Computed values

| Compound | Symmetry | Theory | Result |
|---|---|---|---|
| La2Mn2Se5 | Ima2, No. 46 | r²SCAN+rVV10 | band centre from the valence band top (filled shells, Se 4p) -3.15 eV |
| Cs3CuF6 | C2/m, No. 12 | r2SCAN | electron density of states mass 41 m_e; effective density of conduction states at 300 K 6.5e+21 per cm³; distance to the next conduction band of its spin 0.00 eV; hole density of states mass 29 m_e; effective density of valence states at 300 K 3.9e+21 per cm³; distance to the next valence band of its spin 0.00 eV |
| ScHCl2 | P6_3/mmc, No. 194 | HSE06 | computed least direct gap 4.19 eV; computed band gap with spin-orbit coupling 4.17 eV |
| ScZr2Rh | P4mm, No. 99 | r2SCAN | unscreened plasma energy of free electrons 3.75 eV; least unscreened plasma energy over polarisations 3.17 eV; lowest plasmon 12.53 eV; plasmonic quality −ε1/ε2 at 633 nm 0.20; sunlight absorbed by an opaque piece 40 %; daylight through a 10 nm film 24 % |
| MoMn2 | Fd-3m, No. 227 | r2SCAN | states at the Fermi level per eV per atom of its element (Mo 4d) 0.67; states at the Fermi level per eV per atom of its element (Mn 3d) 0.54 |
| Sr2ScAlTe5 | Cmc2_1, No. 36 | r²SCAN+rVV10 | volume 31.9 Å³/atom |
| CuAg8 | C2/m, No. 12 | r2SCAN | nearest neighbours (Cu–Ag) 2.74 Å; nearest neighbours (Ag–Ag) 2.81 Å |
| TiMo(PO4)3 | R3c, No. 161 | HSE06 | computed band gap 1.86 eV |
| BaCaTaN3 | Cmcm, No. 63 | r2SCAN | electrons per atom (filled shells, Ba 5p) 5.9; band centre from the valence band top (filled shells, Ba 5p) -12.90 eV; electrons per atom (filled shells, Ta 5d) 2.8; band centre from the valence band top (filled shells, Ta 5d) -3.07 eV; electrons per atom (filled shells, N 2p) 4.4; band centre from the valence band top (filled shells, N 2p) -2.01 eV |
| Au2MnAl | P4/mmm, No. 123 | r2SCAN | shear modulus 40.0 GPa; Young's modulus 109 GPa; Poisson ratio 0.36; density 12.3 g/cm³; hydrostatic bulk modulus 133 GPa; universal anisotropy index 2.6 |
| Y6AgGe2 | P-62m, No. 189 | r2SCAN | volume 26.5 Å³/atom |
| BaFeF5 | C2/c, No. 15 | r²SCAN+U | mean spins with what they induce (Fe) 5 μB |